Calculated properties

Os<sub>6</sub>B<sub>7</sub>H (space group P6<sub>3</sub>/mmc, #194)
functional: r²SCAN
ΔH<sub>f</sub>: -0.18 eV atom⁻¹

Pt<sub>3</sub>BaSe<sub>4</sub> (space group P4/m, #83)
functional: r²SCAN
ΔH<sub>f</sub>: -0.88 eV atom⁻¹

PrB<sub>4</sub>C<sub>2</sub> (space group I4/mmm, #139)
functional: r²SCAN
ΔH<sub>f</sub>: -0.12 eV atom⁻¹

BeCoNb<sub>4</sub> (space group C2, #5)
functional: r²SCAN
ΔH<sub>f</sub>: -0.10 eV atom⁻¹